Simulation summary

Co replacing Ti at the (131) twin boundary of C54-type TiSi2, 1.37 solute atoms per nm², axes named a < b < c / r2SCAN (remark: not checked against measurements) / lowest segregation energy relative to the same kind of site in bulk TiSi2 (negative if bound): -0.76 eV